Computed values

Within DFT (r2SCAN), LaZr3N4 (P63/mmc) is found to have an imaginary dielectric function ε_2 (interband only) at 3 eV of 2.5 and an imaginary dielectric function ε_2 (interband only) at 5 eV of 6.2. La3Y (Cmmm) was studied in DFT (r2SCAN), where its imaginary dielectric function ε_2 (interband only) at 0.5 eV equals 104, its imaginary dielectric function ε_2 (interband only) at 0.75 eV equals 72, its imaginary dielectric function ε_2 (interband only) at 1 eV equals 54, its imaginary dielectric function ε_2 (interband only) at 1.25 eV equals 41, its imaginary dielectric function ε_2 (interband only) at 1.5 eV equals 30 and its imaginary dielectric function ε_2 (interband only) at 2 eV equals 22. BaCa2LaIr (P4/mmm) was studied in DFT (r2SCAN), where its imaginary dielectric function ε_2 (interband only) at 0.5 eV equals 38, its imaginary dielectric function ε_2 (interband only) at 0.75 eV equals 28, its imaginary dielectric function ε_2 (interband only) at 1 eV equals 21, its imaginary dielectric function ε_2 (interband only) at 1.25 eV equals 19, its imaginary dielectric function ε_2 (interband only) at 1.5 eV equals 14 and its imaginary dielectric function ε_2 (interband only) at 2 eV equals 14. LiSrPdAs2 (I-4m2) was studied in DFT (r2SCAN), where its imaginary dielectric function ε_2 (interband only) at 3 eV equals 8.8 and its imaginary dielectric function ε_2 (interband only) at 5 eV equals 7.6. perovskite LiEuH3 was studied in DFT (r2SCAN), where its imaginary dielectric function ε_2 (interband only) at 3 eV equals 1.5 and its imaginary dielectric function ε_2 (interband only) at 5 eV equals 5.5. Rb3Ag4Br9 (R-3m) was studied in r2SCAN+rVV10, where its imaginary dielectric function ε_2 (interband only) at 3 eV equals 0.19 and its imaginary dielectric function ε_2 (interband only) at 5 eV equals 1.9. LaZn2Al4 (Cmmm) was studied in DFT (r2SCAN), where its imaginary dielectric function ε_2 (interband only) at 3 eV equals 16 and its imaginary dielectric function ε_2 (interband only) at 5 eV equals 4.3. Ca2IrCuAl4 (Amm2) was studied in DFT (r2SCAN), where its imaginary dielectric function ε_2 (interband only) at 0.5 eV equals 87, its imaginary dielectric function ε_2 (interband only) at 0.75 eV equals 51, its imaginary dielectric function ε_2 (interband only) at 1 eV equals 29, its imaginary dielectric function ε_2 (interband only) at 1.25 eV equals 21, its imaginary dielectric function ε_2 (interband only) at 1.5 eV equals 18 and its imaginary dielectric function ε_2 (interband only) at 2 eV equals 12. Within DFT (r2SCAN), TbB2C2 (P4/mbm) is found to have an imaginary dielectric function ε_2 (interband only) at 0.5 eV of 16, an imaginary dielectric function ε_2 (interband only) at 0.75 eV of 15, an imaginary dielectric function ε_2 (interband only) at 1 eV of 4.7, an imaginary dielectric function ε_2 (interband only) at 1.25 eV of 2.3, an imaginary dielectric function ε_2 (interband only) at 1.5 eV of 1.3 and an imaginary dielectric function ε_2 (interband only) at 2 eV of 5.3. Sc3AgO (I4/mcm) was studied in DFT (r2SCAN), where its imaginary dielectric function ε_2 (interband only) at 3 eV equals 11 and its imaginary dielectric function ε_2 (interband only) at 5 eV equals 6.4. Within DFT (r2SCAN), SrCaZnSi3 (Fmmm) is found to have an imaginary dielectric function ε_2 (interband only) at 3 eV of 15 and an imaginary dielectric function ε_2 (interband only) at 5 eV of 8.3. Within DFT (r2SCAN), Sc2Ag2In (P4/mbm) is found to have an imaginary dielectric function ε_2 (interband only) at 3 eV of 10 and an imaginary dielectric function ε_2 (interband only) at 5 eV of 5.9. Within DFT (r2SCAN), Ni2NbSn (P63/mmc) is found to have an imaginary dielectric function ε_2 (interband only) at 0.5 eV of 18, an imaginary dielectric function ε_2 (interband only) at 0.75 eV of 16, an imaginary dielectric function ε_2 (interband only) at 1 eV of 31, an imaginary dielectric function ε_2 (interband only) at 1.25 eV of 25, an imaginary dielectric function ε_2 (interband only) at 1.5 eV of 18 and an imaginary dielectric function ε_2 (interband only) at 2 eV of 30. Ni5Pt2Cu (I4/mmm) was studied in DFT (r2SCAN), where its imaginary dielectric function ε_2 (interband only) at 0.5 eV equals 101, its imaginary dielectric function ε_2 (interband only) at 0.75 eV equals 50, its imaginary dielectric function ε_2 (interband only) at 1 eV equals 44, its imaginary dielectric function ε_2 (interband only) at 1.25 eV equals 37, its imaginary dielectric function ε_2 (interband only) at 1.5 eV equals 30 and its imaginary dielectric function ε_2 (interband only) at 2 eV equals 19. Within DFT (r2SCAN), Ru3IrGa4 (Pmmm) is found to have an imaginary dielectric function ε_2 (interband only) at 0.5 eV of 40, an imaginary dielectric function ε_2 (interband only) at 0.75 eV of 13, an imaginary dielectric function ε_2 (interband only) at 1 eV of 6.7, an imaginary dielectric function ε_2 (interband only) at 1.25 eV of 4.6, an imaginary dielectric function ε_2 (interband only) at 1.5 eV of 4.0 and an imaginary dielectric function ε_2 (interband only) at 2 eV of 6.5. Within DFT (r2SCAN), CaRu2Al2B (P4/mmm) is found to have an imaginary dielectric function ε_2 (interband only) at 3 eV of 9.7 and an imaginary dielectric function ε_2 (interband only) at 5 eV of 8.0. MnGeAsO (P4/nmm) was studied in r2SCAN+rVV10, where its imaginary dielectric function ε_2 (interband only) at 3 eV equals 9.5 and its imaginary dielectric function ε_2 (interband only) at 5 eV equals 7.6. La4CuZn3 (P4/mmm) was studied in DFT (r2SCAN), where its imaginary dielectric function ε_2 (interband only) at 0.5 eV equals 50, its imaginary dielectric function ε_2 (interband only) at 0.75 eV equals 31, its imaginary dielectric function ε_2 (interband only) at 1 eV equals 26, its imaginary dielectric function ε_2 (interband only) at 1.25 eV equals 29, its imaginary dielectric function ε_2 (interband only) at 1.5 eV equals 26 and its imaginary dielectric function ε_2 (interband only) at 2 eV equals 20. ordered BaMg2In0.5Ga1.5 (P-4m2) was studied in DFT (r2SCAN), where its imaginary dielectric function ε_2 (interband only) at 0.5 eV equals 57, its imaginary dielectric function ε_2 (interband only) at 0.75 eV equals 36, its imaginary dielectric function ε_2 (interband only) at 1 eV equals 26, its imaginary dielectric function ε_2 (interband only) at 1.25 eV equals 14, its imaginary dielectric function ε_2 (interband only) at 1.5 eV equals 8.9 and its imaginary dielectric function ε_2 (interband only) at 2 eV equals 13. Within DFT (r2SCAN), Ca2Pd3Al9 (Cmcm) is found to have an imaginary dielectric function ε_2 (interband only) at 3 eV of 20 and an imaginary dielectric function ε_2 (interband only) at 5 eV of 5.8. SrVCoAs2 (I-4m2) was studied in DFT (r2SCAN), where its imaginary dielectric function ε_2 (interband only) at 3 eV equals 10 and its imaginary dielectric function ε_2 (interband only) at 5 eV equals 8.8. Within DFT (r2SCAN), CuSeF (Pmn21) is found to have an imaginary dielectric function ε_2 (interband only) at 0.5 eV of 40, an imaginary dielectric function ε_2 (interband only) at 0.75 eV of 40, an imaginary dielectric function ε_2 (interband only) at 1 eV of 31, an imaginary dielectric function ε_2 (interband only) at 1.25 eV of 15, an imaginary dielectric function ε_2 (interband only) at 1.5 eV of 13 and an imaginary dielectric function ε_2 (interband only) at 2 eV of 11. Within DFT (r2SCAN), Hf2PdH2 (I4/mmm) is found to have an imaginary dielectric function ε_2 (interband only) at 3 eV of 7.9 and an imaginary dielectric function ε_2 (interband only) at 5 eV of 9.4. Within DFT (r2SCAN), Sc2CoNiGa10 (P4/mmm) is found to have an imaginary dielectric function ε_2 (interband only) at 3 eV of 21 and an imaginary dielectric function ε_2 (interband only) at 5 eV of 9.0.